Computed values

formula	space group	case	method	remark	result
orthorhombic BaGe<sub>2</sub>	-	temperature: 900, doping: 20	r2SCAN meta-GGA	-	electron conductivity effective mass m*<sub>c</sub> (n = 10²⁰ cm⁻³, T = 900 K) 1.06 m_0; n-type Fermi surface complexity factor N<sub>v</sub>*K* at 10²⁰ cm⁻³ and 900 K 2.6; peak thermoelectric power factor (PF) for electrons at 900 K with a constant relaxation time of 10 fs 52.7 μW/(cm K²); n-type PF_max (best axis, 900 K, τ = 10 fs) 79.3 μW/(cm K²); peak σS² along the most favorable axis relative to σS² along the least favorable axis at equal n-type doping (900 K) 3.0; transport effective mass of holes for p = 10²⁰ cm⁻³ at 900 K 1.39 m_0
monoclinic V<sub>2</sub>Mg<sub>2</sub>CuO<sub>8</sub>	P2<sub>1</sub>/c, No. 14	-	r2SCAN+rVV10	-	volume per atom 10.9 Å3/atom
rhombohedral Mn<sub>2</sub>Ti<sub>3</sub>SnP<sub>6</sub>O<sub>24</sub>	R3, No. 146	(10-14) facet	r2SCAN meta-GGA	may be polar	surface formation energy 0.51 J/m²
tetragonal Mo<sub>3</sub>Sr<sub>4</sub>O<sub>10</sub>	I4/mmm, No. 139	-	r2SCAN meta-GGA	-	ΔH<sub>f</sub> -2.68 eV/atom
cubic Ni<sub>5</sub>Hf	F-43m, No. 216	-	OFR2	-	net magnetic moment μ 0.00 μB/atom
orthorhombic MnVP	Pnma, No. 62	-	r2SCAN meta-GGA	-	largest atomic magnetic moment 2.21 Bohr magnetons; μ_0M_s 0.00 T; modulus of the electron spin polarization P(E<sub>F</sub>) 0.00 %; min(E<sub>non</sub>-FM) − E<sub>FM</sub> -71 meV per magnetic atom
orthorhombic GaGd<sub>3</sub>O<sub>6</sub>	Cmc2<sub>1</sub>, No. 36	-	HSE06 hybrid DFT	-	computed direct band gap 5.41 eV; computed band gap including spin-orbit coupling 5.24 eV
NbMo5	Cmmm	(130) surface	r2SCAN meta-GGA	-	surface formation energy 3.14 J/m²
tetragonal WY<sub>2</sub>O<sub>6</sub>	I-42m, No. 121	-	r2SCAN meta-GGA	-	net magnetic moment μ 0.00 μB/atom
hexagonal Cs<sub>3</sub>Sb<sub>2</sub>I<sub>9</sub>	P6<sub>3</sub>/mmc, No. 194	-	HSE06 hybrid DFT	-	computed direct band gap 2.49 eV
Ho3CuGeS7	P63	-	derived from DFT (r2SCAN)	4f levels left out	band gap of the r2SCAN starting point for G0W0 2.05 eV
tetragonal MgAg<sub>2</sub>SiTe<sub>4</sub>	I-42m, No. 121	-	AFQMC on cohesion (with the RPA's size correction)	-	auxiliary-field QMC cohesive energy E<sub>coh</sub> 3.038 eV/atom; correlation fraction of the cohesive energy (E<sub>coh</sub>^corr/E<sub>coh</sub>) 49 %
triclinic VAgAs<sub>2</sub>S<sub>6</sub>	P1, No. 1	-	HSE06 hybrid DFT	-	computed direct band gap 1.90 eV
InTeSe	P21/c	-	r2SCAN+rVV10	-	ρ<sub>calc</sub> 5.80 g/cc; formation energy ΔE<sub>cp</sub> relative to the most competing phases 105 meV/atom; cohesive energy 3.01 eV/atom
tetragonal In<sub>2</sub>CdNd	P4/mmm, No. 123	(211) facet	r2SCAN meta-GGA	-	surface formation energy 0.98 J/m²
triclinic NaC<sub>3</sub>H<sub>10</sub>P<sub>2</sub>O<sub>7</sub>N·H<sub>2</sub>O	P-1, No. 2	-	HSE06 hybrid DFT	-	computed direct band gap 6.76 eV